* B-type Sc2O3 in C2/m, F substituting for O (site 2 of 5), 1 in 18: SevenNet-0 (machine-learned potential) substitution energy -0.08 eV
* GaAlB4N6 in Cm, Sn substituting for Al, 1 in 6: DFT-r2SCAN substitution energy 8.54 eV